DFT results

HSE06 gives the Mg–H complex (Mg$_{Hf}$–H$_{i}$) in baddeleyite-type hafnium dioxide (net magnetization 1 μB (q = -2), 0 μB (q = -3), metastable geometry for q = -2) (remark: one charge is never the lowest (negative U); the pair isn't bound at some charges; the host also self-traps holes; such energies were too low in their lab check) a vertical emission energy for radiative hole capture at charge state -3 of 1.42 eV.
HSE06 gives the C–H complex (C$_{O}$–H$_{i}$) in α-aluminium oxide (R-3c) (spin state with total moment 0 μB for defect charge +1 and 1 μB for defect charge 0) (remark: a lower electronic state was found; such energies were too low in their lab check) a vertical transition energy for radiative electron capture, initial charge state +1 of 0.73 eV, a vertical electron photoionization energy of the defect in charge state 0 of 7.44 eV, a vertical emission energy for radiative hole capture at charge state 0 of 0.67 eV and an E$_{abs}$ for hole photoemission to the valence band from q = +1 (vertical) of 7.39 eV.